According to Stillinger-Weber (force field), Cd3Hg3Se2Te4 in Cm (+1.2% uniaxial deformation along [010]) has a strain energy E_s of 0.768 meV per atom and an applied uniaxial stress (σ > 0 for tension) of 0.629 GPa.
According to hybrid DFT (HSE06), calcium ruthenium lead oxide (CaRuPb2O6) in R-3 has a theoretical band gap of 0.00 eV.
At the hybrid DFT (HSE06) level, Mg4RhCu intermetallic in P4/mmm shows a volume per atom of 17.3 Å³/atom.
According to DFT-PBEsol, rhodium silver germanide (Rh2AgGe) in P4/mmm has an elastic Debye temperature θ_D of 287.2 K.